Computed values

r2SCAN molecular dynamics run on Si(100)-(2×1), with one H on each dimer atom, then modified (H replaced by Br: 5.1 per nm²), recoil ejection of Br from the surface, kick along the outward normal to the Br atom, which has 1 Br-Si bond to the surface and is outermost, 1.18 nm² cell at 0 K, one trajectory after a recoil of 4.909 eV finished: rise of the Br (at 16.19 fs) = 0.54 Å, rise of the Br (at 33.79 fs) = 1.04 Å, rise of the Br (at 53.59 fs) = 1.51 Å, rise of the Br (at 79.99 fs) = 2.00 Å, rise of the Br (at 117.39 fs) = 2.52 Å